Computed values

TlNbB2O6 (Pna21) by r2SCAN shifted to the HSE06 gap => long-wavelength index of refraction 1.94, electronic contribution to the dielectric constant 3.75, RI at 589 nm 1.98, Δn(λ → ∞) 0.019, optical anisotropy Δn (589 nm) 0.023, Abbe number 27
Fe2Ge3O8 (C2/m) by r2SCAN+U shifted to the HSE06 gap => long-wavelength index of refraction 1.92, electronic contribution to the dielectric constant 3.69, RI at 589 nm 1.96, Δn(λ → ∞) 0.032, optical anisotropy Δn (589 nm) 0.034, energy at which direct absorption first reaches 1 per micrometre 3.84 eV
NaSbSe2 (C2/c) by r2SCAN+rVV10 shifted to the HSE06 gap => long-wavelength index of refraction 3.21, electronic contribution to the dielectric constant 10.3, RI at 589 nm 3.70, Δn(λ → ∞) 0.403, optical anisotropy Δn (589 nm) 0.543, energy at which direct absorption first reaches 1 per micrometre 1.15 eV
Na4TlY3O8 (R-3m) by r2SCAN shifted to the HSE06 gap => long-wavelength index of refraction 1.91, electronic contribution to the dielectric constant 3.63, RI at 589 nm 1.96, Δn(λ → ∞) 0.110, optical anisotropy Δn (589 nm) 0.126, Abbe number 20
Ag2VO(P2O7) (P21/c) by r2SCAN+U shifted to the HSE06 gap => long-wavelength index of refraction 1.85, electronic contribution to the dielectric constant 3.43, RI at 589 nm 1.89, Δn(λ → ∞) 0.104, optical anisotropy Δn (589 nm) 0.122, Abbe number 28
Fr3H2F (Immm) by r2SCAN+rVV10 shifted to the HSE06 gap => long-wavelength index of refraction 1.75, electronic contribution to the dielectric constant 3.06, RI at 589 nm 1.80, Δn(λ → ∞) 0.016, optical anisotropy Δn (589 nm) 0.021, Abbe number 18
Li2Ba2UO6 (R-3m) by r2SCAN shifted to the HSE06 gap => long-wavelength index of refraction 1.91, electronic contribution to the dielectric constant 3.65, RI at 589 nm 1.95, Δn(λ → ∞) 0.073, optical anisotropy Δn (589 nm) 0.078, Abbe number 37
cubic strontium fluoride by r2SCAN shifted to the HSE06 gap => long-wavelength index of refraction 1.46, electronic contribution to the dielectric constant 2.13, RI at 589 nm 1.46, Abbe number 110, energy at which direct absorption first reaches 1 per micrometre 9.12 eV, calculated absorption edge offset above E_g 0.10 eV [measured: refractive index = 1.43 (single crystal, at 1064 nm), electronic permittivity = 2.07 (fluorite)]
NaCmTe2 (R-3m) by r2SCAN+rVV10 shifted to the HSE06 gap => long-wavelength index of refraction 2.69, electronic contribution to the dielectric constant 7.25, RI at 589 nm 3.19, Δn(λ → ∞) 0.218, optical anisotropy Δn (589 nm) 0.637, energy at which direct absorption first reaches 1 per micrometre 2.07 eV
YCrCl6 (C2) by r2SCAN+U+rVV10 shifted to the HSE06 gap => long-wavelength index of refraction 1.84, electronic contribution to the dielectric constant 3.37, RI at 589 nm 1.88, Δn(λ → ∞) 0.040, optical anisotropy Δn (589 nm) 0.045, Abbe number 28
BiZrTaO6 (P-31c) by r2SCAN shifted to the HSE06 gap => long-wavelength index of refraction 2.22, electronic contribution to the dielectric constant 4.95, RI at 589 nm 2.30, Δn(λ → ∞) 0.071, optical anisotropy Δn (589 nm) 0.068, Abbe number 23
Mo2O2(PO4)(P2O7) (P-1) by r2SCAN+U shifted to the HSE06 gap => long-wavelength index of refraction 1.89, electronic contribution to the dielectric constant 3.58, RI at 589 nm 2.02, Δn(λ → ∞) 0.108, optical anisotropy Δn (589 nm) 0.110, energy at which direct absorption first reaches 1 per micrometre 2.24 eV
RbBCl4 (P-421c) by r2SCAN+rVV10 shifted to the HSE06 gap => long-wavelength index of refraction 1.61, electronic contribution to the dielectric constant 2.60, RI at 589 nm 1.63, Δn(λ → ∞) 0.003, optical anisotropy Δn (589 nm) 0.003, Abbe number 58
KSrBi (Pnma) by r2SCAN+rVV10 shifted to the HSE06 gap => long-wavelength index of refraction 2.72, electronic contribution to the dielectric constant 7.42, RI at 589 nm 3.39, Δn(λ → ∞) 0.067, optical anisotropy Δn (589 nm) 0.092, energy at which direct absorption first reaches 1 per micrometre 1.43 eV
C5H4BaN2O5 (P-1) by r2SCAN+rVV10 shifted to the HSE06 gap => long-wavelength index of refraction 1.75, electronic contribution to the dielectric constant 3.08, RI at 589 nm 1.79, Δn(λ → ∞) 0.264, optical anisotropy Δn (589 nm) 0.290, Abbe number 30
Cs3La2TbTe6 (C2/m) by r2SCAN+rVV10 shifted to the HSE06 gap => long-wavelength index of refraction 2.43, electronic contribution to the dielectric constant 5.88, RI at 589 nm 2.71, Δn(λ → ∞) 0.114, optical anisotropy Δn (589 nm) 0.206, energy at which direct absorption first reaches 1 per micrometre 2.69 eV